First-principles data

A Ru atom (in C7H9Ru; bonded to 5 C, and to 3 O and Hf of the surface) of the adsorbed product of the step O-H* + Ru(EtCp)(dmpd) → O-Ru(EtCp)* + Hdmpd (dmpd = 2,4-dimethylpentadienyl) on hydroxylated m-HfO2(-111) slab with 2.3 singly coordinated and 2.3 bridge-bonded OH groups per nm² of surface (at a coverage of 0.76/nm²) was studied in r²SCAN on r²SCAN+rVV10 geometries (remark: the product may have lower forms), where its Bader charge of Ru (ground state) equals 0.79 e, its Bader charge of Ru (with the core hole, counting its charge) equals 0.61 e and its adsorbate's gain of Bader electrons with the core hole (which overstates the charge transfer) equals 0.45.